First-principles data

Compound & Symmetry & Theory & Remark & ΔEf [eV atom⁻¹] \\
\hline
CaHe2TiF6 & Fm-3m, no. 225 & r²SCAN & - & -3.1 \\
Pb2Cd3S3Te2 & R3m, no. 160 & PET-OMat-S (machine-learned potential) & - & -0.4 \\
TlTeH & P-1, no. 2 & r2SCAN+rVV10 & doubtful: it relaxed to a cell whose proportions differ from the given one's by over 8% & 0.0 \\
Heusler Rh2CuSn & Fm-3m, no. 225 & RPA@r2SCAN & - & -0.4 \\